Compound, Case, Method, Remark, out-of-plane internal field E_int in the film (positive if parallel to the polarization) [MV/cm]
short-circuited W(110)/Hf0.5Zr0.5O2(001)/W(110) capacitor with a polar Pca2_1 film, "8 cation planes thick, ordered alloy, bcc W strained to fit the film, abrupt single-domain model, polarization counted from cubic fluorite, with W in place of all the outermost cations and 1 O added for each outermost cation at its top interface, polarized toward the top interface", RPBE on r2SCAN+rVV10 geometries, not checked against measurements, -1.0